Computed values

Fe4Pt4Ni(110) surface (I4/mmm), 11.4 Å slab by PBEsol → D(E) averaged from about 0.2 eV below to about 0.2 eV above E_F 1.004 states/eV per atom, spin polarisation near the Fermi level -54.79 %, largest atomic spin magnetic moment 3.108 Bohr magnetons
BaMgCu2(11-20) surface (P63/mmc), 9.0 Å slab by r2SCAN+rVV10+SOC → D(E) averaged from about 0.2 eV below to about 0.2 eV above E_F 0.553 states/eV per atom
Sc6Zr2Ag, (10-10)-oriented film, thickness ≈ 15 Å, indices referred to the ordered cell, Lu substituted for the outermost Sc by r2SCAN → D(E) averaged from about 0.2 eV below to about 0.2 eV above E_F 1.303 states/eV per atom
VPt3(0001) surface (P63/mmc), 4.5 Å slab by r2SCAN → D(E) averaged from about 0.2 eV below to about 0.2 eV above E_F 1.175 states/eV per atom, spin polarisation near the Fermi level 15.88 %, largest atomic spin magnetic moment 1.623 Bohr magnetons